Task: estimate the r²SCAN+rVV10 result for the Ir_In defect in beta-indium(II) selenide (P63/mmc) (substituted fraction x = 1/16) (remark: doubtful).
Answer: total magnetization of the cell 0.222 μB and largest atomic spin magnetic moment 0.130 μB